First-principles data

Mn2Fe3 [Fmmm], P = 3 GPa by MEAM (force field) (remark: without LO-TO splitting) => maximum zone-center phonon frequency (no LO-TO splitting) 275 cm^-1
ordered Ba0.25Ca0.75Se [P4/mmm] by r2SCAN => formation enthalpy -2.26 eV atom⁻¹
Rh2O3(II)-type indium oxide, uniaxial [010] strain of +1.5%, laterally clamped by PBEsol (remark: doubtful) => mean high-frequency relative permittivity 5.557, long-wavelength index of refraction (isotropic average) 2.357 [experiment: unstrained In2O3 (bixbyite, Ia-3): electronic permittivity 4.6; unstrained In2O3 (cubic, Tl2O3 type, Ia-3): refractive index 2.08 (at 589.3 nm)]
LiBiTe2 [R-3m] by PBEsol => theoretical Eg 1.03 eV
CsAlC2S5O [P1] by PBEsol (remark: doubtful) => mean high-frequency relative permittivity 5.178, long-wavelength index of refraction (isotropic average) 2.276
Hf2NiAu [P4mm], same cell size and shape as Ti2NiAu by r2SCAN => mean nearest-neighbour distance 2.626 Å, mean bond length between the Hf site and its 14 nearest neighbours 2.912 Å
potassium lanthanum sulfide [R-3m] by MACE-MPA-0 (machine-learned potential) => frequency of the highest optical mode at Γ in the computed cell 236.5 cm^-1
Si3C [Imm2], (001)-plane biaxial strain: -3% by r2SCAN => lattice parameter along the a axis 3.312 Å, b 11.17 Å, lattice constant c 6.195 Å, crystallographic density Dx 2.791 g/cm³, mean nearest-neighbour distance 1.967 Å, shortest Si nearest-neighbour distance 1.977 Å
Ba3CoO6 [C2/m] by r2SCAN => theoretical Eg 0.00 eV
ordered AlP0.5Sb0.5 [R3m], P = 4 GPa by r2SCAN => theoretical smallest direct gap 0.975 eV
magnesium metavanadate [C2/m], under uniaxial strain of -3.6% in the [100] direction by PBE0-1/3 (remark: doubtful: a label or description may not fit the structure that was computed) => theoretical smallest direct gap 5.887 eV
TaNb2HfC4 [P3m1] by PBEsol (remark: doubtful: the cell is unstable against strain in DFT) => elastic stiffness coefficient c11 276.3 GPa, elastic stiffness coefficient c12 296.4 GPa, elastic stiffness coefficient c13 92.79 GPa, elastic stiffness coefficient c33 277.6 GPa, elastic stiffness coefficient c44 75.68 GPa